DFT results

Within PBE0-D3(BJ)/SMD//B3LYP-D4, aqueous Si-O scission with HF as the etching species (Si(OSiH3)2F-OSiH3 cluster for SiO2) (associative attack at 1 molar etchant, with 3 more water molecules included explicitly) (remark: this method missed its lab check) is found to have a free energy of activation ΔG_act (25 °C, max. rise from reactants or any prior minimum) of 51.1 kJ/mol and a log10 of the Eyring rate constant per bond (s⁻¹) at 25 °C and 1 M etchant of 3.8.
the ring opening of SiF2O(SiH2O), a cluster model of strained SiO2, by HF2⁻ in aqueous solution at the Si–O bond of SiF2-O (associative attack at 1 molar etchant, with 3 more water molecules included explicitly) was studied in LC-ωPBE-D3(BJ)/SMD//B3LYP-D4 (remark: this method missed its lab check), where its free energy of activation ΔG_act (25 °C, max. rise from reactants or any prior minimum) equals 36.6 kJ/mol and its log10 of the Eyring rate constant per bond (s⁻¹) at 25 °C and 1 M etchant equals 6.4.
the aqueous Si(OH)3-OSi(OH)3 + HF2⁻ reaction (Si–O cleavage, SiO2 cluster model) (1 further explicit water, etchant at 1 mol/L, associative path) was studied in PBE0-D3(BJ)/SMD//B3LYP-D4 (remark: this method missed its lab check; with so few waters the separated reactants lie too high, so the etchant seems too reactive), where its free energy of activation ΔG_act (25 °C, max. rise from reactants or any prior minimum) equals 44.6 kJ/mol and its log10 of the Eyring rate constant per bond (s⁻¹) at 25 °C and 1 M etchant equals 5.0.
the aqueous cleavage of the B-O bond of B(OH)2-OSi(OH)3 (a cluster model of borosilicate glass) by water (helped by ethylenediamine) (associative attack at 1 molar etchant, with 3 more water molecules included explicitly) was studied in ωB97M-V/C-PCM//B3LYP-D4 (remark: this method missed its lab check), where its free energy of activation ΔG_act (25 °C, max. rise from reactants or any prior minimum) equals 50.1 kJ/mol and its log10 of the Eyring rate constant per bond (s⁻¹) at 25 °C and 1 M etchant equals 4.0.
Within DLPNO-CCSD(T)/CBS//B3LYP-D4 plus ωB97M-V/SMD solvation, silicon oxidation by aqueous H2O2 in the cluster approximation (Si-Si bond of SiH2(OH)-SiH3) (microsolvated by 3 additional H2O, c(etchant) = 1 mol/L, oxidation in multiple steps) (remark: this method missed its lab check) is found to have a free energy of activation ΔG_act (25 °C, max. rise from reactants or any prior minimum) of 91.3 kJ/mol and a log10 of the Eyring rate constant per bond (s⁻¹) at 25 °C and 1 M etchant of -3.2.
Within PBE0-D3(BJ)/SMD//B3LYP-D4, the aqueous cleavage of the Ge-Si bond of Ge(SiH3)(OH)2-SiH3 (a cluster model of SiGe) by water (helped by NH3) (3 further explicit waters, etchant at 1 mol/L, an alternative to the lowest path found, direct path with no adduct) (remark: this method missed its lab check; ωB97M-V's barriers for Ge and SiGe are far above those from measured etch rates) is found to have a free energy of activation ΔG_act (25 °C, max. rise from reactants or any prior minimum) of 103.3 kJ/mol.
Within PBE0-D3(BJ)/SMD//B3LYP-D4, aqueous Si-N acid hydrolysis of Si(NHSiH3)(OH)2-NHSiH3 (SiN cluster model) with H3O⁺ (associative attack at 1 molar etchant, with 3 more water molecules included explicitly) (remark: this method missed its lab check; ωB97M-V's Si-N barriers are far below those from measured etch rates) is found to have a free energy of activation ΔG_act (25 °C, max. rise from reactants or any prior minimum) of 45.2 kJ/mol and a log10 of the Eyring rate constant per bond (s⁻¹) at 25 °C and 1 M etchant of 4.9.
Within PBE0-D3(BJ)/SMD//B3LYP-D4, Ge-Si bond breaking by H2O in the water-solvated Ge(SiH3)(OH)2-SiH3 cluster model of SiGe (in neat water with 3 additional explicit waters, associative route) (remark: this method missed its lab check; ωB97M-V's barriers for Ge and SiGe are far above those from measured etch rates) is found to have a free energy of activation ΔG_act (25 °C, max. rise from reactants or any prior minimum) of 151.4 kJ/mol and a per-bond log10 TST rate (rate in s⁻¹) in water alone at T = 25 °C of -13.7.
Within r2SCAN-D4/SMD//B3LYP-D4, the aqueous cleavage of the Si-O bond of Si(OH)2-O in the ring Si(OH)2O(Si(OH)2O) (a cluster model of strained SiO2) by H3PO4 (associative attack at 1 molar etchant, with 3 more water molecules included explicitly) (remark: this method missed its lab check) is found to have a free energy of activation ΔG_act (25 °C, max. rise from reactants or any prior minimum) of 13.0 kJ/mol and a log10 of the Eyring rate constant per bond (s⁻¹) at 25 °C and 1 M etchant of 10.5.
Si-Si bond cleavage by aqueous HF in the SiH(GeH3)(SiH3)-SiH3 cluster model of SiGe (associative attack at 1 molar etchant, with 3 more water molecules included explicitly) was studied in ωB97M-V/C-PCM//B3LYP-D4 (remark: this method missed its lab check), where its free energy of activation ΔG_act (25 °C, max. rise from reactants or any prior minimum) equals 130.5 kJ/mol and its log10 of the Eyring rate constant per bond (s⁻¹) at 25 °C and 1 M etchant equals -10.1.
the B-O bond-breaking reaction in wet etching of borosilicate glass (modeled as a B(OH)2-OSi(OH)3 cluster) by aqueous H2PO4⁻ (1 M etchant, 3 more waters treated explicitly, associative channel, distinct from the lowest-lying path found) was studied in PBE0-D3(BJ)/SMD//B3LYP-D4 (remark: this method missed its lab check), where its free energy of activation ΔG_act (25 °C, max. rise from reactants or any prior minimum) equals 48.2 kJ/mol.
Within DLPNO-CCSD(T)/CBS//B3LYP-D4 plus ωB97M-V/SMD solvation, the aqueous cleavage of the Si-H bond of Si(OH)2F-H by HF (3 further explicit waters, etchant at 1 mol/L, associative path) (remark: this method missed its lab check) is found to have a free energy of activation ΔG_act (25 °C, max. rise from reactants or any prior minimum) of 76.0 kJ/mol and a log10 of the Eyring rate constant per bond (s⁻¹) at 25 °C and 1 M etchant of -0.5.
Within r2SCAN-D4/SMD//B3LYP-D4, the aqueous-phase hydrolysis of the Sn-O linkage by H3O⁺ in the Sn(OH)3-OSn(OH)3 cluster representing SnO2 (1 M etchant, +4 explicit H2O, hydrolytic cleavage) (remark: this method missed its lab check; the metal has fewer neighbors than in many solids, so may react far more easily than its film; the metal may hold too few waters; ωB97M-V's barriers on metals are below measured ones; forms with a further bridge, which can be much lower, were left out) is found to have a free energy of activation ΔG_act (25 °C, max. rise from reactants or any prior minimum) of 44.8 kJ/mol and a log10 of the Eyring rate constant per bond (s⁻¹) at 25 °C and 1 M etchant of 4.9.
Within ωB97M-V/SMD//B3LYP-D4, the Si–N bond-breaking reaction between HF2⁻ and a cluster mimicking silicon nitride (Si(NHSiH3)(OH)2-NHSiH3) under aqueous conditions (associative attack at 1 molar etchant, with 3 more water molecules included explicitly) (remark: this method missed its lab check; ωB97M-V's Si-N barriers are far below those from measured etch rates) is found to have a free energy of activation ΔG_act (25 °C, max. rise from reactants or any prior minimum) of 54.4 kJ/mol, a log10 of the Eyring rate constant per bond (s⁻¹) at 25 °C and 1 M etchant of 3.3 and a log10 of the dilute-limit bimolecular TST rate constant per bond in M⁻¹ s⁻¹ at 25 °C of 3.3.
the aqueous WO2(OH)-OWO2OH + OH⁻ reaction (W–O cleavage, WO3 cluster model) (1 M etchant, +6 explicit H2O, hydrolytic cleavage) was studied in ωB97M-V/C-PCM//B3LYP-D4 (remark: this method missed its lab check; the metal has fewer neighbors than in many solids, so may react far more easily than its film; the metal may hold too few waters; ωB97M-V's barriers on metals are below measured ones; forms with a further bridge, which can be much lower, were left out), where its free energy of activation ΔG_act (25 °C, max. rise from reactants or any prior minimum) equals 14.4 kJ/mol and its log10 of the Eyring rate constant per bond (s⁻¹) at 25 °C and 1 M etchant equals 10.3.
the aqueous reaction between the HF2⁻ anion and SiH3-Br that breaks the Si–Br bond (1 M etchant, 3 more waters treated explicitly, associative channel, distinct from the lowest-lying path found) was studied in DLPNO-CCSD(T)/CBS//B3LYP-D4 plus ωB97M-V/SMD solvation (remark: this method missed its lab check; rough, as a constrained structure stands in for a saddle), where its free energy of activation ΔG_act (25 °C, max. rise from reactants or any prior minimum) equals 32.1 kJ/mol.